| compound | symmetry | theory | remark | energy relative to the ordered P-6m2 structure [meV per atom] |
|---|---|---|---|---|
| trigonal ZrHfSbAs | #156 | HSE06 | doubtful: it includes the strain energy of another functional's geometry | 0.799 |